Computed values

When Hf(0001) on In2O3(110) (bixbyite structure) is calculated with r2SCAN+rVV10 (remark: the interface didn't stay intact; this method failed its lab check), the work of separation (WoS) is 5.13 J/m2, the adhesion work (no more than twice the surface energy of the metal) is 4.33 J/m2 and the θc is 0 °. We ran r2SCAN+rVV10 on a Ru (10-10) (P6_3/mmc)/SrTiO3 (100) (Pm-3m) junction and found that its shortest interfacial contact distance is 2.05 Å and its potential step due to the interface dipole is 0.33 eV. We ran r2SCAN+rVV10 with HSE06 band edges on Ta (100) (Im-3m) on top of AlInN2 (010) (Pmc2_1) [wurtzite (10-10)] (remark: this method failed a lab check: a barrier's change between two metals on one substrate) and found that its n-type Schottky barrier is 0.31 eV and its p-type Schottky barrier is 2.21 eV. We ran r²SCAN on CaGe/SiGe (110) and found that its interfacial energy σ is 0.49 J/m2. When an InP0.8125As0.1875/InP0.5625As0.4375 heterostructure on InP(001) is calculated with HSE06 + spin-orbit coupling, the conduction band offset ΔEc (positive if lower in InP0.8125As0.1875) is -0.112 eV, the valence band offset ΔEv (positive if lower in InP0.5625As0.4375) is -0.158 eV, the calculated band gap Eg of InP0.8125As0.1875 is 1.166 eV and the calculated band gap Eg of InP0.5625As0.4375 is 0.896 eV. We ran HSE06 with r2SCAN's spin-orbit shift on MoO3 on MgAl2S4 (remark: unreliable, as it has next to no gap) and found that its calculated band gap Eg of MgAl2S4 is 3.018 eV and its calculated band gap Eg of MoO3 is 3.037 eV. We ran r2SCAN+rVV10 with HSE06 band edges on I-42d CuGaTe2(110) on F-43m CdSe(110) and found that its valence band offset ΔEv (positive if lower in CdSe) is 1.07 eV. We ran r2SCAN+rVV10 with HSE06 band edges on P63/mmc Zr(0001) on Fm-3m BaO(100) (remark: this method failed a lab check: a barrier's change between two metals on one substrate) and found that its n-type Schottky barrier is 0.07 eV and its p-type Schottky barrier is 3.16 eV.